O_i point defect near the interface of a-Al$_{2}$O$_{3}$ on a-SiO$_{2}$, 0.3 Å into the amorphous SiO2 from interface 2, bonded to 1 Al + 1 O + 1 Si at charge 0, bonded to 3 Al at charge -2 by HSE06 (remark: one site in one model; its depth differs with its charge; this method missed its lab check) → E$_{t}$ − E$_{v}$ (0/-2), a-Al$_{2}$O$_{3}$ 1.91 eV, E$_{C}$ − E$_{t}$ (0/-2, a-Al$_{2}$O$_{3}$) 3.53 eV, E$_{t}$ − E$_{v}$ (0/-2), a-SiO$_{2}$ 2.39 eV, E$_{C}$ − E$_{t}$ (0/-2, a-SiO$_{2}$) 5.08 eV